Calculated properties

Calculations on electrons in GaS2 in P-1, #2 with HSE06 with spin–orbit coupling yield a peak relaxation-time-normalized power factor at 300 K of 14 ×10¹⁰ W/(m K² s), a peak relaxation-time-normalized power factor at 600 K of 36 ×10¹⁰ W/(m K² s) and a peak relaxation-time-normalized power factor at 900 K of 56 ×10¹⁰ W/(m K² s).
With r²SCAN, we obtain for BaAlSiH in P3m1, #156 (remark: signs depend on the cell's orientation) a d15 of 3.2 pC/N, a d22 of 1.5 pC/N, a d31 of -1.1 pC/N and a d33 of -3.2 pC/N.
With r²SCAN, we obtain for ZnSeO4 in Cmcm (at 300 K) a phonon frequency below which 50% of the heat is carried for a grain size of 100 nm of 80 cm-1 and a phonon frequency below which 90% of the heat is carried for a grain size of 100 nm of 226 cm-1.
With r²SCAN with spin–orbit coupling, we obtain for holes in Ag2CdSnSe4 in I-42m (remark: The undoped crystal's own electrons and holes change the coefficient by 10 μV/K or more up to 10¹⁸ per cm³ at 300 K, up to 10¹⁹ at 600 K and up to 10²⁰ at 900 K, and the second set's often at heavier doping and lower temperature too. Those values, of which some even have their sign reversed, hang on the gap, and on giving electrons and holes the same relaxation time. r2SCAN usually makes a gap too narrow. HSE06 gives these bands a gap of 0.65 eV) a thermoelectric power at 300 K and a carrier density of 1e+18 cm⁻³ of 274 uV/K, a thermoelectric power at 300 K and a carrier density of 1e+19 cm⁻³ of 302 uV/K, a thermoelectric power at 300 K and a carrier density of 1e+20 cm⁻³ of 154 uV/K and a thermoelectric power at 300 K and a carrier density of 1e+21 cm⁻³ of 63 uV/K.
Calculations on holes in SrCuSF in P4/nmm, #129 with HSE06 with spin–orbit coupling yield a thermoelectric power at 300 K and a carrier density of 1e+18 cm⁻³ of 651 uV/K, a thermoelectric power at 300 K and a carrier density of 1e+19 cm⁻³ of 453 uV/K, a thermoelectric power at 300 K and a carrier density of 1e+20 cm⁻³ of 255 uV/K and a thermoelectric power at 300 K and a carrier density of 1e+21 cm⁻³ of 70 uV/K.
Calculations on Mg2Co3CrS8 in R-3m with r²SCAN yield a magnesium phonon band centre of 274 cm-1, a cobalt phonon band centre of 247 cm-1, a chromium phonon band centre of 242 cm-1 and a sulfur phonon band centre of 283 cm-1.
With HSE, we obtain for AgSi2BO6 in C2/c, #15 an ε∞ of 2.72, a refractive index of 1.65, a Δn of 0.042, a reflectance R (hν < Eg) of 0.060 and an electronic polarisability of 10.2 Å³ per formula unit.
With HSE06 with spin–orbit coupling, we obtain for electrons in Bi2OF4 in C2/c a thermoelectric power at 300 K and a carrier density of 1e+18 cm⁻³ of -616 uV/K, a thermoelectric power at 300 K and a carrier density of 1e+19 cm⁻³ of -418 uV/K, a thermoelectric power at 300 K and a carrier density of 1e+20 cm⁻³ of -228 uV/K and a thermoelectric power at 300 K and a carrier density of 1e+21 cm⁻³ of -69 uV/K.
Calculations on Ba2ZnHfS5 in Cmc2_1, #36 with r²SCAN+rVV10 yield an E_f of -1.94 eV per atom.
Calculations on Y2O(CN2)2 in C2/c (at 300 K) with r²SCAN yield a cutoff frequency for 50% of the phonon heat transport of 70 cm-1 and a cutoff frequency for 90% of the phonon heat transport of 198 cm-1.
With r²SCAN+rVV10, we obtain for BaGdAgS3 in Cmcm (at 600 K) a κL,a of 1.5 W/(m·K), a lattice thermal conductivity along [010] of 0.76 W/(m·K) and a lattice thermal conductivity κl in the c direction of 0.88 W/(m·K).
With r²SCAN, we obtain for MgZnPtO4 in Imma, #74 (for T = 300 K) a κL,a of 27 W/(m·K), a lattice thermal conductivity along [010] of 49 W/(m·K) and a lattice thermal conductivity κl in the c direction of 29 W/(m·K).
With r²SCAN, we obtain for Zn2Mo3O8 in P6_3mc, #186 a thermal-expansion term (dE_g/dT)_TE at 300 K of 0.00 meV/K, an implicit (lattice dilation) part of the zero-point bandgap correction of -1 meV and a ΔEg(300 K) from thermal expansion (incl. zero-point) of 0.00 meV.
Calculations on Ba7Br2Cl12 in P-6 with r²SCAN+rVV10 yield a specific heat cv at 298 K of 0.327 kJ/(kg K).
Calculations on MnPdTeO6 in P-31c, #163 (for T = 300 K) with r²SCAN+U yield an a-axis lattice thermal conductivity of a single 100 nm grain of 9.6 W/(m·K), a grain-interior phonon thermal conductivity parallel to b at 100 nm grain size of 9.6 W/(m·K) and a phonon thermal conductivity in the c direction inside one 100 nm grain of 3.7 W/(m·K).
With r²SCAN+rVV10, we obtain for Ba2ZnBi2 in Ibam, #72 a percent a-axis strain at 1% volumetric strain of 0.34, a percent change in lattice parameter b per 1% change in volume of 0.33 and a per cent change in c-axis length for a unit-cell volume change of 1 per cent of 0.33.